DFT results

We ran GGA-PBEsol on an individual Mn adatom at the Os(0001) B-step with triangular microfacets and found that its E_step − E_terrace (adatom at the lower step edge) is -0.589 eV. We ran r2SCAN+rVV10 on a single Hf adatom at a close-packed step of fcc Co(100) (remark: the adatom is metastable, as it's lower once it enters or rearranges the surface) and found that its E_step − E_terrace (adatom at the lower step edge) is -0.970 eV. We ran GGA-PBEsol on a lone Cr adatom at a step of W(110) whose edge runs along a close-packed row (remark: functionals disagree on its spin) and found that its E_step − E_terrace (adatom at the lower step edge) is -0.511 eV. We ran r2SCAN+rVV10 on an isolated Cu adatom at the A step of stepped Zr(0001) (square microfacet) (remark: the slab's magnetism may be an artefact) and found that its E_step − E_terrace (adatom at the lower step edge) is -0.608 eV. We ran r2SCAN+rVV10 on a lone Ir adatom at a step of Pt(100) whose edge runs along a close-packed row (remark: the adatom is metastable, as it's lower once it enters or rearranges the surface; functionals disagree on its spin) and found that its E_step − E_terrace (adatom at the lower step edge) is -0.248 eV. When a single Al adatom at an A step (with a square microfacet), with W in every second site of its edge, of Al(111) is calculated with RPBE (remark: the adatom is metastable, as it's lower once it enters or rearranges the surface; probably depends on the cell's size; the added element's arrangement is assumed), the E_step − E_terrace (adatom at the lower step edge) is -1.112 eV. When an isolated Ta adatom at the A step of stepped Ir(111) (square microfacet) is calculated with r2SCAN+rVV10, the E_step − E_terrace (adatom at the lower step edge) is -1.636 eV. When an individual Ti adatom at the Rh(111) B-step with triangular microfacets is calculated with RPBE, the E_step − E_terrace (adatom at the lower step edge) is -0.495 eV. When an isolated Zn adatom at the A step of stepped Re(0001) (square microfacet) is calculated with GGA-PBEsol, the E_step − E_terrace (adatom at the lower step edge) is -0.739 eV. We ran GGA-PBEsol on a lone Al adatom at a step of Ag(100) whose edge runs along a close-packed row and found that its E_step − E_terrace (adatom at the lower step edge) is -0.344 eV. We ran RPBE on an individual Mo adatom at the Pd(111) B-step with triangular microfacets (remark: the adatom is metastable, as it's lower once it enters or rearranges the surface; functionals disagree on its spin; the slab's magnetism may be an artefact) and found that its E_step − E_terrace (adatom at the lower step edge) is -1.272 eV. When a lone Zn adatom at a step of Au(100) whose edge runs along a close-packed row is calculated with GGA-PBEsol, the E_step − E_terrace (adatom at the lower step edge) is -0.103 eV.